Task: estimate the r2SCAN result for a silicon dangling-bond site (two N and one O back-bonds) occupied by Sb, near the interface of a Si2N2O layer on Si(001) (3.4 Å into the amorphous Si2N2O from interface 2) (remark: one site in one model; not checked against measurements).
Answer: passivation reaction energy (negative if exothermic) exchanging atoms with rhombohedral Sb and Si (Fermi level at mid-gap of Si) 2.60 eV

Q: What does r2SCAN give for Sb substituting for the Si atom at a dangling-bond site (three Si back bonds) near the Al2O3/Si(001) interface (0.9 Å into the Si from interface 1, the upper (001) face of Si against Al2O3) (remark: one site in one model; not checked against measurements)?
A: The passivation reaction energy (negative if exothermic) exchanging atoms with rhombohedral Sb and Si (Fermi level at mid-gap of Si) is -0.59 eV.